Simulation summary

Calculations on O_i near the SiO₂/Si₀.₇₅Ge₀.₂₅(001) interface, Si₀.₇₅Ge₀.₂₅ strained to Si (Si₀.₇₅Ge₀.₂₅ side of interface 1, 0.1 Å in, coordinated by 2 Si when charged 0 and by 2 Si when charged -2) with HISS (remark: one site in one model; its rebonding leaves an atom further out short of a bond; the same calculation in HSE06 missed its lab check) yield a defect effective U parameter centered on charge state -1 of -2.74 eV. Calculations on oxygen vacancy near the a-ZrO₂/a-Al₂O₃ interface (z = 0.1 Å into a-Al₂O₃ (z = 0 at interface 1), bonding neighbors: 2 Al, 1 Zr) with TASK (remark: one site in one model; the same calculation in HSE06 missed its lab check) yield a defect effective U parameter centered on charge state 0 of 1.40 eV and a defect effective U parameter centered on charge state -1 of 0.60 eV. With HSE06, we obtain for Cu on Ga's site near the interface of amorphous Al2O3 on amorphous InGa3Zn2O8 (0.4 Å into the amorphous InGa3Zn2O8 from interface 1, at a site bonded to 4 O) (remark: one site in one model; includes a wider rearrangement of the stack) a defect effective U parameter centered on charge state 0 of 0.50 eV. With TASK, we obtain for oxygen interstitial near the heterointerface of an amorphous SiO₂ film on amorphous InGaZnO₄ (1.2 Å into the amorphous InGaZnO4 from interface 1, bonded to 1 In + 1 O at charge +2, bonded to 2 Ga + 1 In at charge -2) (remark: one site in one model; the defect moves or rebonds away from this site; the same calculation in HSE06 missed its lab check) a defect effective U parameter centered on charge state 0 of 0.68 eV. Calculations on V_Si near the HfSiO₄/Si(001) interface (Si side of interface 1 (upper Si(001) face adjoining HfSiO₄), depth 3.1 Å, site with 4 Si neighbors) with r²SCAN (remark: one site in one model; a nearby site is lower; a lower state of another sort isn't counted; includes a wider rearrangement of the stack; the defect moves or rebonds away from this site; the same calculation in HSE06 missed its lab check) yield a defect effective U parameter centered on charge state -1 of 0.51 eV. With r²SCAN, we obtain for V_Al near the interfaces of SiO₂ on polar-terminated Al₀.₂₅Ga₀.₇₅N (0.6 Å into the Al0.25Ga0.75N from interface 1, the metal face, (0001), of Al0.25Ga0.75N against SiO2, at a site bonded to 3 N + 1 O) (remark: one site in one model; the same calculation in HSE06 missed its lab check) a defect effective U parameter centered on charge state -2 of 0.77 eV. Calculations on an O vacancy near the interface of amorphous SiO2 on β-Ga2O3(010) (1.5 Å into the amorphous SiO2 from interface 1, at a site bonded to 2 Si) with HSE06 (remark: one site in one model; includes a wider rearrangement of the stack; this method missed its lab check) yield a defect effective U parameter centered on charge state +1 of -2.01 eV. With HSE06, we obtain for zinc on the hafnium site near the interface of a-HfO₂ on a-InGaZnO₄ (a-HfO₂ side, 0.5 Å from interface 2, site with 8 O nearest neighbors) (remark: one site in one model; involves a charge at which the stack's own anions bond to each other; not converged with the cell's size; this method missed its lab check) a defect effective U parameter centered on charge state -1 of -0.11 eV. With HISS, we obtain for oxygen interstitial near the heterointerface of an amorphous Al₂O₃ film on amorphous In₃GaZn₂O₈ (2.2 Å inside amorphous Al₂O₃ from interface 1, 1×Al + 1×In + 1×O bonding in charge state +2, 2×Al + 1×In in charge state -2) (remark: one site in one model; not converged with the cell's size; the same calculation in HSE06 missed its lab check) a defect effective U parameter centered on charge state 0 of 0.73 eV. With r²SCAN, we obtain for O_i near the m-HfO₂(001)/a-SiO₂ interface (5.2 Å deep in a-SiO₂ from interface 2, 1 O + 2 Si bonded in charge state +1, 2 Si bonded in charge state -2) (remark: one site in one model; the defect moves or rebonds away from this site; not converged with the cell's size; the same calculation in HSE06 missed its lab check) a defect effective U parameter centered on charge state -1 of -0.91 eV. With HISS, we obtain for oxygen interstitial near the heterointerface of an amorphous HfO₂ film on amorphous In₂O₃ (located 2.4 Å from interface 1 within a-HfO₂, at q = +2 bonded to 1 Hf + 2 O, at q = -2 bonded to 2 Hf + 2 In) (remark: one site in one model; the defect moves or rebonds away from this site; the same calculation in HSE06 missed its lab check) a defect effective U parameter centered on charge state 0 of 1.55 eV and a defect effective U parameter centered on charge state -1 of -1.29 eV. Calculations on the Si-site vacancy in the interface region of SiO₂ on a 4H-SiC(11-20) substrate (0.7 Å from interface 2 inside the 4H-SiC, coordinated by 3 C and 1 O) with r²SCAN (remark: one site in one model; the defect moves or rebonds away from this site; includes a wider rearrangement of the stack; its rebonding leaves an atom further out short of a bond; not converged with the cell's size; a broken-symmetry spin state; the same calculation in HSE06 missed its lab check) yield a defect effective U parameter centered on charge state +1 of 1.40 eV. With HSE06, we obtain for N on O's site in amorphous Ga-Zn oxide (Ga:Zn = 5:1) (at an O site originally bonded to Ga at 1.84 Å, Ga at 1.86 Å, Ga at 2.01 Å) (remark: a learned potential made the glass; not checked against measurements, and a related check on crystals missed; a single hole may be bound too weakly; one site in one model; may include the glass's own relaxation; includes a lasting rearrangement of the glass) an effective Hubbard correlation energy U of the defect of 0.77 eV. Calculations on oxygen vacancy near the a-La₂O₃/a-SiO₂ interface (a-SiO₂ side, 3.3 Å from interface 2, site with 2 Si nearest neighbors) with HSE06 (remark: one site in one model; a nearby site is lower; a lower state of another sort isn't counted; this method missed its lab check) yield a defect effective U parameter centered on charge state +1 of -1.00 eV. With HISS, we obtain for an interstitial H atom close to the interface of a-Al₂O₃ with bixbyite-type In₂O₃(001) (2.6 Å into the bixbyite In2O3 from interface 2, bonded to 1 O at charge +1, bonded to 1 Al + 1 In at charge -1) (remark: one site in one model; not converged with the cell's size; its depth differs with its charge; the same calculation in HSE06 missed its lab check) a defect effective U parameter centered on charge state 0 of -4.15 eV. With r²SCAN, we obtain for an Al vacancy near the interface of pseudomorphic Al0.25Ga0.75N on GaN(0001) (1.0 Å into the Al0.25Ga0.75N from interface 2, the N face, (000-1), of GaN against Al0.25Ga0.75N, at a site bonded to 4 N) (remark: one site in one model; a broken-symmetry spin state; the same calculation in HSE06 missed its lab check) a defect effective U parameter centered on charge state 0 of 0.93 eV.